DFT results

## monoclinic La<sub>2</sub>SnSi (space group P2<sub>1</sub>/m)
r2SCAN results
formation energy: -0.82 eV per atom

## tetragonal Zr<sub>12</sub>RhIn<sub>3</sub> (space group P4/mmm)
r2SCAN results
mean Bader charge (Zr): 0.56 e
mean Bader charge (Rh): -2.24 e
mean Bader charge (In): -1.48 e

## monoclinic Bi<sub>4</sub>ZnO<sub>9</sub> (space group P2/c)
r²SCAN + spin-orbit coupling results
valence spin splitting: 0.00 meV
valence spin splitting coefficient α: 0.00 eV Å
conduction spin splitting: 0.00 meV
conduction spin splitting coefficient α: 0.00 eV Å

## orthorhombic PbCrO(BO<sub>3</sub>) (space group Pnma)
r²SCAN+U results
sizes of spin moments (with spin-orbit coupling, Cr): 2.40 μB

## tetragonal Zr<sub>2</sub>MoGe<sub>2</sub> (space group P4/mbm)
r2SCAN results
nearest neighbours (Ge–Ge): 2.54 Å
nearest neighbours (Mo–Ge): 2.67 Å
nearest neighbours (Zr–Ge): 2.69 Å

## triclinic CrNb<sub>2</sub>Te<sub>2</sub>Se<sub>4</sub> (space group P1)
r²SCAN+rVV10 results
volume: 23.6 Å³ per atom

## La2Au2Sn (space group Immm)
r2SCAN results
electrons per atom (filled shells, La 5d): 2.2
band centre from the Fermi level (filled shells, La 5d): -2.38 eV
electrons per atom (filled shells, La 4f): 0.2
band centre from the Fermi level (filled shells, La 4f): -2.06 eV
electrons per atom (filled shells, Au 5d): 9.6
band centre from the Fermi level (filled shells, Au 5d): -5.10 eV

## trigonal ScMgRh<sub>2</sub>Ga<sub>2</sub> (space group P-3m1)
r2SCAN results
colour CIELAB (L*): 78
colour CIELAB (a*): 2
colour CIELAB (b*): 2
colour CIELAB (C*): 2

## orthorhombic V<sub>3</sub>W<sub>2</sub>Mo<sub>3</sub> (space group Immm)
r2SCAN results
absorption of a small sphere in water (400 to 700 nm): 10 μm²/μm³
absorption of a small sphere in water (700 to 1350 nm): 3.8 μm²/μm³

## YbThSi2O7 (space group C2)
r2SCAN results
mean Bader basin volume (Yb): 15.3 Å³
mean Bader basin volume (Th): 19.1 Å³
mean Bader basin volume (Si): 2.8 Å³
mean Bader basin volume (O): 16.1 Å³

## monoclinic Ba<sub>6</sub>BiP<sub>3</sub> (space group P2<sub>1</sub>/m)
r²SCAN+rVV10 shifted to the HSE06 gap results
refractive index at long wavelengths: 2.83
electronic permittivity: 8.00
refractive index at 589 nm: 3.41
birefringence at long wavelengths: 0.047
birefringence at 589 nm: 0.627
onset of direct absorption at 1 per μm: 1.01 eV

## hexagonal LaYAl (space group P-6m2)
r2SCAN results
shear modulus: 29.2 GPa
Young's modulus: 72.5 GPa
Poisson ratio: 0.24
density: 4.91 g/cm³
hydrostatic bulk modulus: 46.2 GPa
universal anisotropy index: 0.17